DFT results

MACE-MPA-0 (machine-learned potential) predicts that Nb2NiSi2 [C2/m] has a shear modulus (Hill average) of 129.0 GPa, a Young's modulus (Hill average) of 323.1 GPa, a Poisson's ratio (Hill average) of 0.252, a longitudinal speed of sound in a polycrystal of 7.441 km/s, a transverse speed of sound in a polycrystal of 4.284 km/s and an elastic Debye temperature of 584.9 K.
MACE-MPA-0 (machine-learned potential) gives Sc4CP2 [Pbam] a shear modulus (Hill average) of 58.15 GPa, a Young's modulus (Hill average) of 145.8 GPa, a Poisson's ratio (Hill average) of 0.254, a longitudinal speed of sound in a polycrystal of 7.189 km/s, a transverse speed of sound in a polycrystal of 4.130 km/s and an elastic Debye temperature of 524.4 K.
vdW-DF-C09 gives In4Se3S [P3m1] a shear modulus (Hill average) of 16.94 GPa, a Young's modulus (Hill average) of 43.35 GPa, an elastic constant C11 of 66.11 GPa and an elastic constant C12 of 25.01 GPa.
MACE-MPA-0 (machine-learned potential) gives Hf3Pt2Ag3 intermetallic [P-62m, hexagonal] a shear modulus (Hill average) of 39.58 GPa, a Young's modulus (Hill average) of 106.7 GPa, an elastic constant C11 of 178.9 GPa, an elastic constant C12 of 94.69 GPa, an elastic constant C13 of 94.35 GPa and an elastic constant C33 of 139.7 GPa.
PBEsol predicts that the sodium cadmium chloride Na2CdCl4 [Cmmm, orthorhombic] has a shear modulus (Hill average) of 10.76 GPa, a Young's modulus (Hill average) of 26.98 GPa, a Poisson's ratio (Hill average) of 0.254, a longitudinal speed of sound in a polycrystal of 3.370 km/s, a transverse speed of sound in a polycrystal of 1.936 km/s and an elastic Debye temperature of 219.5 K.
MACE-MPA-0 (machine-learned potential) predicts that the potassium cadmium lead oxide K2CdPbO4 [P2/m, monoclinic] has a shear modulus (Hill average) of 32.78 GPa, a Young's modulus (Hill average) of 84.96 GPa, a Poisson's ratio (Hill average) of 0.296, a longitudinal speed of sound in a polycrystal of 4.371 km/s, a transverse speed of sound in a polycrystal of 2.353 km/s and an elastic Debye temperature of 309.1 K.
PET-OMAD-S (machine-learned potential) predicts that TiPd7 intermetallic [I4/mmm, tetragonal] has a shear modulus (Hill average) of 66.65 GPa, a Young's modulus (Hill average) of 179.3 GPa, an elastic constant C11 of 245.8 GPa, an elastic constant C12 of 162.3 GPa, an elastic constant C13 of 167.6 GPa and an elastic constant C33 of 249.8 GPa.
SevenNet-0+D3(BJ) (machine-learned potential) predicts that the hafnium tin sulfide HfSnS4 [P2_1/m, monoclinic] has a shear modulus (Hill average) of 21.68 GPa, a Young's modulus (Hill average) of 54.87 GPa and a Poisson's ratio (Hill average) of 0.265.
PBEsol gives ordered Al0.5Ga1.5SiO5 [Cm, monoclinic] a shear modulus (Hill average) of 91.40 GPa, a Young's modulus (Hill average) of 240.1 GPa, a highest zone-centre vibration of the computed cell of 928.6 cm⁻¹, an energy of mixing from Al2SiO5 and Ga2SiO5 in the Cmcm structure of 4.322 meV/atom, a Poisson's ratio (Hill average) of 0.314 and a longitudinal speed of sound in a polycrystal of 8.421 km/s.
PBEsol predicts that Ca2Hf3O8 [C2/m] has a shear modulus (Hill average) of 54.89 GPa, a Young's modulus (Hill average) of 143.4 GPa, a Poisson's ratio (Hill average) of 0.306, a longitudinal speed of sound in a polycrystal of 5.360 km/s and a transverse speed of sound in a polycrystal of 2.835 km/s.
GFN1-xTB (tight binding) predicts that W6Mo intermetallic [Fmmm, orthorhombic] has a shear modulus (Hill average) of 123.8 GPa, a Young's modulus (Hill average) of 317.5 GPa and a Poisson's ratio (Hill average) of 0.282.
PET-OMat-S (machine-learned potential) gives the indium gallium selenide InGaSe3 [Cc, monoclinic] a shear modulus (Hill average) of 14.38 GPa, a Young's modulus (Hill average) of 35.55 GPa, a Poisson's ratio (Hill average) of 0.236, a longitudinal speed of sound in a polycrystal of 2.918 km/s, a transverse speed of sound in a polycrystal of 1.716 km/s and an elastic Debye temperature of 185.0 K.
PET-OMAD-S (machine-learned potential) gives InLuTeSe [Cm, monoclinic] a shear modulus (Hill average) of 13.32 GPa, a Young's modulus (Hill average) of 34.10 GPa, a highest zone-centre vibration of the computed cell of 153.8 cm⁻¹, a Poisson's ratio (Hill average) of 0.281, a longitudinal speed of sound in a polycrystal of 2.477 km/s and a transverse speed of sound in a polycrystal of 1.368 km/s.
r2SCAN predicts that the sodium thallium sulfide NaTlS2 [C2/m, monoclinic] has a shear modulus (Hill average) of 20.09 GPa, a Young's modulus (Hill average) of 52.61 GPa, a Poisson's ratio (Hill average) of 0.309, a longitudinal speed of sound in a polycrystal of 3.656 km/s, a transverse speed of sound in a polycrystal of 1.921 km/s and an elastic Debye temperature of 227.5 K.
SevenNet-l3i5+D3(BJ) (machine-learned potential) gives the lithium palladium bromide Li2PdBr6 [P-31m, trigonal] a shear modulus (Hill average) of 6.39 GPa, a Young's modulus (Hill average) of 17.13 GPa, an elastic constant C11 of 35.97 GPa, an elastic constant C12 of 14.10 GPa, an elastic constant C13 of 10.89 GPa and an elastic constant C33 of 23.09 GPa.
r2SCAN predicts that SrAgBi intermetallic [F-43m, cubic] has a shear modulus (Hill average) of 19.73 GPa, a Young's modulus (Hill average) of 51.35 GPa, an elastic constant C11 of 72.21 GPa, an elastic constant C12 of 28.52 GPa, an elastic constant C44 of 18.44 GPa and a Poisson's ratio (Hill average) of 0.301.